Calculated properties

We ran LDA on Ge incorporated on the Sn sublattice (next to 3 S and 3 Te) in S3 Sn2 Te1 [P3m1] (substitution level 1/8) and found that its density of states N(E) averaged over approximately E_F ± 0.4 eV is 0.281 states/eV per atom. We ran GGA-PBEsol on a neutral Se vacancy (next to 2 Mo and 1 Nb) in a sheet of Mo1 Nb1 Se4 (supercell of 36 atoms) and found that its density of states N(E) averaged over approximately E_F ± 0.4 eV is 0.496 states/eV per atom. When Ge incorporated on the Al sublattice in Al1 In2 [C2/c] (substitution level 1/8) is calculated with BLYP, the density of states N(E) averaged over approximately E_F ± 0.4 eV is 0.412 states/eV per atom. When In incorporated on the Co sublattice in fluorite-type cobalt disilicide (substitution level 1/16) is calculated with optB86b-vdW, the density of states N(E) averaged over approximately E_F ± 0.4 eV is 0.319 states/eV per atom.